Simulation summary

crystal  space group  case  functional  remark  result
(010) Al4 Ge2 La3 surface  C2/m  film thickness 4.3 Å  HSE  -  theoretical band gap 0.00 eV
(110) Al1 Ir1 Ta1 Tc1 surface  F-43m  film thickness 13.1 Å  rev-vdW-DF2  doubtful: it includes the strain energy of another functional's geometry  surface energy 2.93 J/m²
Ta3Nb2N5  P-6m2  C substituting for N (next to 6 Nb), 20% C  r2SCAN+rVV10  -  density of states within about 0.4 eV of the Fermi level 0.297 states/eV per atom
(110) Mo1 Rh4 surface  I4/m  film thickness 12.8 Å  HSE  doubtful: it includes the strain energy of another functional's geometry  surface energy 2.63 J/m²
Nb5 Se4  I4/m  point defect Br_Se, site fraction 1/12  SevenNet-l3i5 (machine-learned potential)  -  substitution energy 1.06 eV
MgY2Zn2Cd2  C2/m  -  HSE  -  density of states within about 0.4 eV of the Fermi level 0.481 states/eV per atom; shear modulus (Hill average) 27.19 GPa; Young's modulus (Hill average) 70.75 GPa; highest zone-centre vibration of the computed cell 266.1 cm⁻¹; Poisson's ratio (Hill average) 0.301; longitudinal speed of sound in a polycrystal 4.030 km/s
Mg1 Te4 Y2  C2/m  -  HSE  -  theoretical band gap 1.62 eV
rutile RuO2  -  point defect Mn_Ru, site fraction 1/8  r2SCAN+rVV10  doubtful: the cells may be in different spin or electronic states, so their differences needn't come from the stated change  substitution energy -2.67 eV